Task: estimate the r2SCAN ΔSCF on HSE06 geometries result for a Si atom (bonded to 3 O at 1.61 to 1.62 Å and 1 Si at 2.32 Å; 1.4 Å from the defect's centre; 5.1 Å into the amorphous SiO2 from the interface) at an O vacancy (charge 0; 5.3 Å into the amorphous SiO2 from the interface) in a stack of SiO2 layer on the (001) surface of silicon (remark: atoms' shifts narrowly missed their lab check; one small model of the interface; the frozen core made Si's shifts 12% too large in test molecules).
Answer: defect-induced shift in the Si 2p binding energy of the same atom -0.78 eV

Task: estimate the PBEsol ΔSCF on r2SCAN geometries result for the Bi_Si-Ge_Si associate in Si (charge +1, atom: Si with 3 Si at 2.34 Å and 1 Bi at 2.62 Å, 2.6 Å from the defect) (remark: such values missed their lab check; one k-point can split like atoms by about 0.3 eV; the frozen core may make Si's shifts 10 to 20% too large).
Answer: Si 2p XPS chemical shift relative to the defect-free host 0.46 eV

Q: What does PBEsol ΔSCF on HSE06 geometries give for a Si atom (bonded to 4 C at 1.88 to 1.89 Å; 6.9 Å into the 4H-SiC from the interface) in a stack of SiO2 on 4H-SiC(11-20) (remark: atoms' shifts narrowly missed their lab check; one small model of the interface; the frozen core made Si's shifts 12% too large in test molecules)?
A: The core-level shift (CLS) of Si 2p from its mean binding energy at interior sites of the 4H-SiC is 0.01 eV, the Si 2p ΔBE (initial state only, vs. 4H-SiC interior average) is 0.01 eV and the Si 2p binding-energy shift due to final-state effects (reference: average line inside the 4H-SiC) is 0.00 eV.